First-principles data

| compound | system | method | remark | workfunction [eV] |
|---|---|---|---|---|
| Sn2VSe6 | 2D sheet, under an in-plane biaxial strain of +0.75% | DFT-r2SCAN | - | 5.93 |
| ZrTe5 | 2D sheet, under an in-plane biaxial strain of +2.25% | DFT-r2SCAN | - | 4.62 |
| TiSe2 | sheet, +3% biaxial strain in its plane | DFT-PBEsol | - | 5.41 |
| TaS2 | 2D sheet | rev-vdW-DF2 | - | 6.11 |
| Fe2PCl | sheet | DFT-PBEsol | doubtful: the cell's symmetry or starting geometry may have kept it from a lower structure | 5.43 |
| AgGaSSe | sheet | DFT (LDA) | doubtful | 5.91 |
| Sn2GeTe6 | 2D sheet | DFT (LDA) | - | 5.28 |
| NbSn3S8 | 2D sheet | DFT-PBE | - | 5.89 |
| TaSe2 | 2D sheet, with the lattice vectors of MoSe2 | rev-vdW-DF2 | - | 5.34 |
| NbS2 | 2D sheet | DFT-PBE | - | 6.22 |
| CuO | sheet | revPBE | - | 4.74 |
| HfTe2 | 2D sheet, with the lattice vectors of VTe2 | HSEsol | doubtful: this k-mesh is coarse for a metal | 4.59 |
| TiSSe | 2D sheet, with the lattice vectors of MoSSe | vdW-DF-C09 | - | 5.85 |
| NbWS2Se2 | 2D sheet, under an in-plane biaxial strain of +0.75% | r2SCAN+rVV10 | doubtful | 5.94 |
| Nb4Te3SSe4 | 2D sheet, uniaxial ε = +3.2% along the shortest lattice translation | DFT-PBEsol | doubtful | 4.92 |
| Mn2P2S3Te3 | sheet, +1% biaxial strain in its plane | DFT-PBEsol | doubtful | 4.89 |